Crystal  Functional  Remark  Log10 of the desorption rate constant in s⁻¹ (200 °C)  Log10 of the desorption rate constant in s⁻¹ (300 °C)  Log10 of the desorption rate constant in s⁻¹ (400 °C)
SiO adsorbed on Si-terminated PtSi(011) (axes b < a < c)  detailed balance with unit sticking on r2SCAN+rVV10//rev-vdW-DF2  the same calculation in rev-vdW-DF2 missed its lab check on binding energies  -14.5  -9.1  -5.4
Al/Sc-terminated Al$_{3}$Sc(111) with adsorbed C$_{2}$H$_{4}$  detailed balance with unit sticking on optB88-vdW//rev-vdW-DF2  the same calculation in rev-vdW-DF2 missed its lab check on binding energies  6.8  8.5  9.7
Al/Co-terminated CoAl(110) with adsorbed H$_{2}$O  detailed balance with unit sticking on rev-vdW-DF2  this method missed its lab check on binding energies  10.8  11.4  11.9
Al(C$_{2}$H$_{5}$)Cl$_{2}$ adspecies on the Al termination of Al$_{3}$Ta(110)  detailed balance with unit sticking on r2SCAN+rVV10//rev-vdW-DF2  the same calculation in rev-vdW-DF2 missed its lab check on binding energies  -5.0  -1.0  1.7
AlClI$_{2}$* on γ-TiAl(110) with Al termination  detailed balance with unit sticking on optB88-vdW//rev-vdW-DF2  the same calculation in rev-vdW-DF2 missed its lab check on binding energies  -5.3  -1.4  1.4
CH3NH2 adsorbed on Si-terminated NbSi2(10-12)  detailed balance with unit sticking on optB88-vdW//rev-vdW-DF2  the same calculation in rev-vdW-DF2 missed its lab check on binding energies; the surface itself rearranges  6.5  8.3  9.5
cyclo[C(C(CH2)(CH3))CHCHC(CH3)CHCH] adsorbed on Ru(0001)  detailed balance with unit sticking on rev-vdW-DF2  this method missed its lab check on binding energies  -22.6  -15.1  -9.8
CH$_{3}$NC(CH$_{3}$)NCH$_{2}$ on Ni(111)  detailed balance with unit sticking on rev-vdW-DF2  this method missed its lab check on binding energies  -8.2  -3.5  -0.3